Computed values

Within GGA-PBEsol, AlMg₃Pd₄ (Im3̄m) is found to have a D(E) averaged from about 0.4 eV below to about 0.4 eV above EF of 0.368 states/eV per atom.

Al₅HfMn₂ (I4/mmm) was studied in LDA, where its D(E) averaged from about 0.4 eV below to about 0.4 eV above EF equals 0.465 states/eV per atom and its highest spin magnetic moment among all atomic sites equals 2.038 Bohr magnetons.

MgMoN₂ (P6̄m2) was studied in GGA-PBEsol, where its D(E) averaged from about 0.4 eV below to about 0.4 eV above EF equals 0.375 states/eV per atom and its energy relative to the P63/mmc ordering equals 456.9 meV/atom.

Within HSE, FeBiO4 (I41/a) (at 6 GPa) (remark: doubtful: the run may have ended in a false, metastable or unconverged electronic or spin state) is found to have a D(E) averaged from about 0.4 eV below to about 0.4 eV above EF of 0.114 states/eV per atom, a spin polarisation near the Fermi level of -27.16 % and a highest spin magnetic moment among all atomic sites of 3.085 Bohr magnetons.

Within r2SCAN+rVV10, MoSe₂Te₁₀Ti₄W (Cm) (-1% strain applied along the [010] axis) is found to have a D(E) averaged from about 0.4 eV below to about 0.4 eV above EF of 0.690 states/eV per atom, a strain energy per atom of 0.640 meV/atom and an axial stress under uniaxial loading (tensile positive) of -0.832 GPa.

GdFeO3-type bismuth nickelate was studied in OFR2 (remark: doubtful: a missing or small moment may come from starting with too little spin, or none), where its D(E) averaged from about 0.4 eV below to about 0.4 eV above EF equals 0.430 states/eV per atom.

Ir₃O₈W (Immm) was studied in r2SCAN+rVV10, where its D(E) averaged from about 0.4 eV below to about 0.4 eV above EF equals 0.347 states/eV per atom, its spin polarisation near the Fermi level equals 23.62 % and its highest spin magnetic moment among all atomic sites equals 0.366 Bohr magnetons.

Within optB88-vdW, NbSe₃TeZr (Pm) (under biaxial strain of -3% in the (001) plane) is found to have a D(E) averaged from about 0.4 eV below to about 0.4 eV above EF of 0.498 states/eV per atom.

Al₂AsBN₂ (P3m1) (fixed Al₂BN₂P cell) was studied in r²SCAN, where its D(E) averaged from about 0.4 eV below to about 0.4 eV above EF equals 0.137 states/eV per atom.

AsPtSbSr (Pm) was studied in r2SCAN-L, where its D(E) averaged from about 0.4 eV below to about 0.4 eV above EF equals 0.354 states/eV per atom.

In3Al2GaN5As (Cm) was studied in HSE, where its D(E) averaged from about 0.4 eV below to about 0.4 eV above EF equals 0.051 states/eV per atom.

LaO₄W (C2/c) was studied in rMS-RPBEl, where its D(E) averaged from about 0.4 eV below to about 0.4 eV above EF equals 0.433 states/eV per atom.